Simulation summary

LDA gives WTiSiGe (Pmm2) (remark: doubtful: it includes the strain energy of another functional's geometry) a formation energy of -0.27 eV atom⁻¹.
vdW-DF-cx predicts that CaAu2InS4 (I-42m) has a formation energy of -0.80 eV atom⁻¹.
PBEsol gives ordered Cd₀.₁₂₅Hg₀.₁₂₅Zn₀.₇₅S (P3m1) a bulk modulus K of 72 GPa.
HSE06+BSE gives YFBr₂ (P6₃/mmc) a binding energy of the lowest zero-momentum exciton of 0.819 eV, a first bright exciton energy EX of 4.296 eV and a BSE refractive index at 589 nm of 2.012.